{"compound": "Cu3TiS4", "space_group": "P-43m, #215", "method": "r2SCAN meta-GGA", "Drude plasma frequency [eV]": 1.48, "root-mean-square Fermi velocity [×10⁵ m/s]": 1.29, "figure of merit ρ0λ [×10⁻¹⁶ Ω m²]": 32.8, "degree of spin polarization of the current [%]": -47}
{"compound": "CaSb3", "space_group": "C2/m", "method": "r2SCAN+rVV10", "first-neighbor distance r(Sb–Sb) [angstrom]": 2.85, "minimum calcium–antimony bond distance d_min [angstrom]": 3.26}